First-principles data

Calculations on B2C3Th3 (No. 10) (uniaxial strain ε = +2% along [001]) with PBEsol yield a DOS near EF (about ±0.2 eV) of 0.372 states/eV per atom, a strain-induced change in total energy of 6.324 meV per atom and a uniaxial stress (+ tensile, − compressive) of 6.438 GPa.
With HSEsol, we obtain for Ca2O6SnTi (No. 99) a calculated Eg^dir of 4.108 eV.
With MACE-MPA-0 (machine-learned potential), we obtain for ordered CdSe0.2Te0.8 (No. 160) ((0001) biaxial strain, ε∥ = +1.6%, ε⊥ = 0) a strain-induced change in total energy of 4.370 meV per atom and a ⟨σ∥⟩ (tension positive) of 1.195 GPa.
Calculations on α-LiFeO2-type lithium indium oxide with PBEsol yield a calculated Eg^dir of 2.538 eV.